compound; symmetry; case; method; remark; result; experimental value
cobalt disilicide (CoSi2); -; (110)-oriented film, around 10 angstroms thick, outermost cobalt swapped out for tungsten; PBEsol; -; "mean distance to the nearest neighbour 2.304 Å; height between the outermost atoms 7.899 Å; distance from a replaced site to the nearest atom of the rest of the film 2.380 Å"; -
tetragonal intermetallic MnFeNi; I4mm; -; PET-OMat-S (machine-learned potential); not the ground state; formation energy 0.02 eV/atom; -
tetragonal thallium indium diselenide; I4/mcm; point defect Tl_{In} (q = 0), 32-atom host supercell, chemical potentials taken from the elemental phases; PBEsol; -; formation energy 1.00 eV; -
2-MnP4; P-1; -; PBE; -; formation energy -0.40 eV/atom; -
wurtzite silicon carbide; -; (10-10) slab, 5.4 Å slab, dangling bonds saturated with H; PBE; -; surface energy relative to the bulk and H2 molecules -0.060 J/m²; -
orthorhombic Ti2CN; Pmmn; -; PBEsol; -; density of states within about 0.4 eV of the Fermi level 0.288 states/eV per atom; -
rutile germanium dioxide; -; -; PBE; -; "lattice constant a 4.486 Å; lattice constant c 2.908 Å; density 5.937 g/cm³; mean distance to the nearest neighbour 1.901 Å; shortest distance between two atoms 1.901 Å"; a = 4.4, c = 2.87 Å (C4 (rutile) type), density 6.286 g/cm³ (rutile, 293 K, X-ray)
orthorhombic intermetallic Ca3Au; Pnma; (100) slab, 7.8 Å slab; r2SCAN; doubtful; density of states within about 0.2 eV of the Fermi level 0.694 states/eV per atom; -
rhombohedral cobalt nickel palladium silicide Co6NiPdSi8; R3; -; r2SCAN; -; volume 11.0 Å³/atom; -
monoclinic Hg2As3I; C2/c; -; PBE; -; volume 28.5 Å³/atom; -
tetragonal ordered CsCl0.2Br0.8; I4/m; -; PBEsol; -; calculated smallest direct gap 4.375 eV; -
aluminum arsenide (AlAs); -; (110) slab, 6.0 Å slab; HSE06@PBE; -; electron affinity 4.87 eV; AlAs (zincblende, F-43m): electron affinity 3.5 eV (298 K)
B20 cobalt monosilicide; P213; point defect Ni_{Co}, 1-in-16 replacement; PBEsol; -; "lattice constant a 4.402 Å; mean distance from the doped site to its 13 nearest neighbours 2.526 Å; change in volume per atom 0.223 %"; -
hexagonal Ge3C; P63mc; point defect Ge_{C} (q = 0), 32 atoms/cell; GFN1-xTB (tight binding); -; density of states within about 0.4 eV of the Fermi level 0.184 states/eV per atom; -
cubic diamond (carbon); -; (111) slab, 6.2 Å slab, dangling bonds saturated with H; HSE06; -; calculated smallest direct gap 3.651 eV; bulk C (diamond, Fd-3m): smallest direct gap 7.3 eV
Ni3S2; R32; under -3% of biaxial strain in the (0001) plane; SCAN; -; density of states within about 0.4 eV of the Fermi level 0.439 states/eV per atom; -
trigonal tantalum niobium nitride TaNbN; P3m1; (11-20) slab, 6.2 Å slab; AM05; doubtful: it includes the strain energy of another functional's geometry; surface energy 3.11 J/m2; -
monoclinic rubidium silver hafnium telluride RbAgHfTe3; P21/m; (010) slab, 8.3 Å slab; PBE; -; calculated band gap 1.18 eV; -
monoclinic ordered GaP0.8As0.2; Cm; -; SevenNet-l3i5 (machine-learned potential); -; elastic Debye temperature 352.8 K; -
monoclinic ordered NbPtS0.5Se3.5; Pm; -; PBEsol; -; calculated band gap 0.00 eV; -
monoclinic In4BAs2Sb3; Cm; point defect Vac_{Sb} (q = 0) (next to 4 In), 30 atoms/cell; PBE; -; density of states within about 0.4 eV of the Fermi level 0.210 states/eV per atom; -
rhombohedral ordered Mg0.5Zn0.5Se; R3m; (11-20) slab, 8.2 Å slab; RPBE; -; electron affinity 3.45 eV; -
In3P2Sb; I-4m2; -; PET-OMat-S (machine-learned potential); -; volume 29.6 Å³/atom; -
tetragonal copper titanium sulfide Cu4TiS4; I-42m; (001) slab, 21.4 Å slab; PBE; -; "mean distance to the nearest neighbour 2.314 Å; distance between the film's outermost nuclei 18.83 Å; shortest distance between two atoms 2.251 Å"; -
trigonal beryllium zinc sulfide BeZn2S3; P3m1; (11-20) slab, 5.5 Å slab; LDA; doubtful: it includes the strain energy of another functional's geometry; surface energy 0.68 J/m2; -
monoclinic ordered Sc0.6In0.4N; C2/m; point defect Vac_{Sc} (q = 0) (site 1 of 2), 30 atoms/cell; PBE; -; "mean outward shift of the defect site's first shell of neighbours 0.170 Å; largest shift of a host atom 0.184 Å"; -
wurtzite zinc sulfide; -; -; PET-OMAD-S (machine-learned potential); -; formation energy -0.83 eV/atom; ZnS (zinc blende, F-43m): formation enthalpy -49.2 kcal/mol, or -1.07 eV/atom (298 K)
trigonal potassium palladium carbide K2PdC2; P-3m1; (11-20) slab, 7.8 Å slab; PBE; -; "mean distance to the nearest neighbour 2.046 Å; distance between the film's outermost nuclei 5.134 Å; shortest distance between two atoms 1.272 Å"; -
trigonal Ga3AsSb2; P3m1; point defect Ga_{Sb} (q = 0) (site 1 of 2), 24 atoms/cell; PBE; -; "mean outward shift of the defect site's first shell of neighbours -0.141 Å; largest shift of a host atom 0.145 Å"; -
monoclinic TiSi3O8; P2/m; point defect O_{i} (q = 0), 48-atom host supercell, chemical potentials taken from the elemental phases; SevenNet-l3i5 (machine-learned potential); -; formation energy 1.86 eV; -
hexagonal Tl2VCS; P-6m2; (11-20) slab, 6.9 Å slab; r2SCAN; -; largest spin moment on one atom 1.023 μB; -
tetragonal intermetallic Th2Cu; I4/mcm; (101) slab, 4.4 Å slab; r²SCAN+D3(BJ); doubtful: it includes the strain energy of another functional's geometry; surface energy 1.47 J/m2; -